Simulation summary

Crystal	Symmetry	Case	Method	Remark	Surface energy γ [J m-2]
Zr$_3$TiO$_8$(100) surface	I-42m, #121	-	r2SCAN+rVV10	-	1.8
Ag5In12Sn	I422	(001) surface	r²SCAN	-	0.5
BaCaAu$_4$(10-13) surface	P6/mmm, #191	-	r²SCAN	-	0.7
Mn2Co7Ge3	I4/mmm	(100) surface	r²SCAN	-	1.9
CaCuP	P63/mmc	(0001) surface	r2SCAN+rVV10	-	1.4
CdIn$_2$SiTe$_4$(100) surface	I-42m, #121	-	r²SCAN	-	0.2
Sn$_4$Bi$_3$(611) surface	I-43d, #220	-	r2SCAN+rVV10	-	0.5
Y3Sb5O12	I-43m	(411) surface	r²SCAN	perhaps lowered by a distortion	0.9
YAs(11-22) surface	P-6m2, #187	-	r²SCAN	-	0.9
Rb$_4$Te$_3$S$_3$(001) surface	P1, #1	-	r2SCAN+rVV10	-	0.3
AlHf$_6$N$_4$(01-18) surface	R-3m, #166	-	GGA-PBEsol	-	1.9
InAl$_4$P$_5$(312) surface	I-4, #82	-	r²SCAN	-	1.0
AsP(0001) surface	R3m, #160	-	r2SCAN+rVV10	-	0.3
MnCo6As4	P-6m2	(30-31) surface	r²SCAN	-	1.2
PtBe$_2$(101) surface	I4/mmm, #139	-	r²SCAN	-	1.5
CaAs$_2$O$_6$(10-13) surface	P6$_3$/mcm, #193	-	r²SCAN	-	1.0
CsRbLuGaO$_4$(012) surface	Pca2$_1$, #29	-	r²SCAN	-	0.8
KSr$_3$Ti$_2$Ta$_2$O$_{12}$(001) surface	P-4m2, #115	-	r²SCAN	-	1.2
NaSnCl$_3$(11-26) surface	R3c, #161	-	r2SCAN+rVV10	-	0.2
Rb$_3$NaCuSiAs$_3$(21-30) surface	P-6, #174	-	r2SCAN+rVV10	perhaps lowered by a distortion	0.5
LiAuGe2Cl6	R-3	(21-31) surface	r²SCAN	-	0.1
Ti$_2$PoO$_6$(110) surface	P-1, #2	-	r²SCAN	-	0.7
Zr$_4$BeB$_7$(0001) surface	P6/mmm, #191	-	r²SCAN	-	3.6
KGa$_3$Al$_2$SnP$_6$(11-20) surface	R3m, #160	-	r²SCAN	-	0.8
GdFeNi$_4$(111) surface	Pmma, #51	-	r²SCAN	-	2.1
CdAlSiAs$_3$(101) surface	Cc, #9	-	r²SCAN	-	0.7
SmNiBN(001) surface	P4/nmm, #129	spin-restricted	r²SCAN	-	1.1
CoSbS	Pbca	(100) surface, no spin	r²SCAN	-	1.1
Cu3TaTe4	P-43m	(100) surface	r²SCAN	may be polar	0.5
9R-BaMnO$_3$(10-14) surface	-	-	r2SCAN+U	-	1.1
Ge2Te3	P-31m	(0001) surface	r²SCAN	-	0.1
Fe14CoAl	Cmmm	(111) surface	r²SCAN	-	2.5